Simulation summary

When Re substituting for Mo at the Σ3 (111)[1-10] symmetric tilt grain boundary in bcc Mo (one Re atom per 0.17 nm² of boundary, pulled along its normal at 0 K with the lateral lattice held, 30-site bicrystal 4.5 Å across at its narrowest with boundaries 14 Å apart, strain counted from the clean bicrystal's length, tension positive) is calculated with PBEsol, the normal stress (at 0% strain) is -0.2 GPa, the normal stress (at 3% strain) is 10.2 GPa, the normal stress (at 6% strain) is 18.7 GPa, the normal stress (at 9% strain) is 25.4 GPa, the normal stress (at 12% strain) is 30.8 GPa and the normal stress (at 15% strain) is 34.9 GPa.